- β-gallium oxide, complex of an O monovacancy and an Al dopant on a Ga site (V_O–Al_Ga), CN(O site) = 3 Ga at 1.91 Å on average, CN(Ga site) = 6 O at 2.00 Å on average, total moment 0 μ_B in the +2 charge state and 1 μ_B in the +1 charge state, using the metastable structure of the +2 charge state: DD-r2SCAN (remark: one charge is never the lowest (negative U); the pair isn't bound at some charges; one vibration describes it poorly; from an extrapolated curve; such barriers missed their lab check, and real ones can be far lower) classical thermal barrier for electron capture from the 1D configuration-coordinate model, starting charge state +2 0.07 eV, Marcus electron-capture barrier, q = +2 0.03 eV
- wurtzite Al₀.₆₇Sc₀.₃₃N(0001) film sandwiched between two Mo(110) electrodes under short-circuit boundary conditions, 8 cation planes thick, ordered alloy with zigzag chains of the rarer cation, bcc Mo strained to fit the film, abrupt single-domain model, with Hf in place of all the outermost cations at its top interface, polarized away from the top interface: r2SCAN+rVV10 (remark: the same calculation in HSE06 missed its lab check) electron Schottky barrier height with polarization pointing away from the interface 0.94 eV, conduction-band offset from the electrode Fermi level (P toward the interface) 1.42 eV, p-type SBH (polarization away from the interface) 2.37 eV, Φp (P pointing toward the interface) 1.89 eV
- pristine monoclinic HfO₂(-111), surface Hf atom (bonded to 6 O, and to Cl of the adsorbate; 1.1 Å below the adsorbate-free surface's top heavy atom; one of 2 alike) beside intact adsorbed TaCl5, areal coverage of 0.76 per square nanometer: HSE06 ΔSCF on r2SCAN+rVV10 geometries (remark: its lab check passed, but had no case like this; less sure for a transition metal in a compound) Hf 4f7/2 binding energy shift relative to the substrate peak 0.14 eV
- near-interface O vacancy in Al₂O₃/Al₀.₂₅Ga₀.₇₅N(0001), 1.1 Å into the amorphous Al2O3 from interface 1, the Ga face, (0001), of Al0.25Ga0.75N against Al2O3, total charge 0, reaction: the O vacancy + H2 → 2 H on its cations: r2SCAN+rVV10 (remark: one path at one site in one model; a doubtful saddle; no saddle lies above both ends; not checked against measurements) saddle-point energy relative to the neutral site and H₂ at infinite separation 0.96 eV
- layered hexagonal (held flat) AlN with Mg on 16.7% of the cation sites and Sn on 16.7% of the cation sites, stress-free, one quasi-random Al32Mg8Sn8N48 cell: r2SCAN+rVV10 (remark: the same calculation in HSE06 missed its lab check) computed electronic band gap (counting any defect levels) 1.74 eV
- amorphous oxide of Ga and Zn in the atomic ratio 1:2, Ga atom (bonded to 4 O; 2.86 Å from the defect) at an O vacancy holding one H (charge -1; as H on metal; the missing O was bonded to 1 Ga and 2 Zn; nearest metals Zn at 1.5 Å, Ga at 1.6 Å, Zn at 1.9 Å, Ga at 3.2 Å and Zn at 3.2 Å): LAK on r2SCAN geometries (remark: such values missed their lab check; a learned potential made the glass; metals trap two of the electrons, and in HSE06 such forms are almost never as stable as charge +1) ⁷¹Ga quadrupolar coupling constant C_Q 8.1 MHz
- regular Si atom (as a self-trapping site) near the interface of HfO2/SiO2 on Si(001) (model 2), in HfO₂ (amorphous), distance 0.5 Å to the first SiO₂–HfO₂ boundary, interface 2, site with 4-fold oxygen coordination: TASK (remark: one site in one model; shallow levels aren't counted) thermodynamically stable charge state across the entire band gap of Si 0.00 e
- interstitial H in amorphous In-Sn-O with an In/Sn atomic ratio of 1/1, mean value over the sites: HSE06 (relaxed in HSE06) (remark: a learned potential made the glass; not checked against measurements; the RPA puts such levels lower in energy; some of its traps are shallow in r2SCAN, and may ionise in a larger cell) trap depth Ec − Et (1+/1-) -0.89 eV, CTL (+1/-1) depth from the CBM, including any downhill hop at each charge -0.92 eV
- rutile titanium dioxide (space group P4₂/mnm), Mo dopant on a Ti site (Mo_Ti), charge -1, spin 3/2, about D2h symmetry, nucleus: O with 3 Ti at 1.93 to 2.02 Å, 3.48 Å from the atom with the most spin, mean of 4 alike: DD-PBE0 on HSE06 geometries (remark: the sign means little, as η is near 1) eQV_zz/h at the ¹⁷O nucleus 1.41 MHz
- clean In₀.₅Ga₀.₅As(110), etch step COF2(g) → COF (on 1 As) + F (on 1 In) (COF2 breaking its C-F bond), 1.46 nm² slab model: rev-vdW-DF2//r2SCAN+rVV10 (remark: not checked against measurements; the alloy is an ordered stand-in) energy of reaction (infinitely separated reactants to product) -0.80 eV
- polar α-In₂Se₃-type monolayer Al₂Se₃ covered with a monolayer of ZrSe₂, ZrSe₂ (1×1) on the four-coordinate face of the polar monolayer (1×1), the latter strained to match and polarized toward the interface: optB86b-vdW (remark: not checked against measurements; rough, as the gap is nearly or fully closed) valence band edge referenced to the upper vacuum level -5.321 eV, conduction band minimum relative to the top vacuum level -5.324 eV
- the reactant complex of the gas-phase abstraction Cu(P(CH3)3)(acac) + CH3 → Cu(CH3C(O)CHC(CH2)O)(P(CH3)3) + CH4, doublet; acac: acetylacetonate: ωB97X-D3(BJ) d(C–H) for the bond broken by the reaction 1.10 Å, Mayer bond index of the C-H bond that the reaction cleaves 0.96, C–H separation for the bond created by the reaction 5.05 Å, C–H Mayer BO (bond made in the reaction) 0.00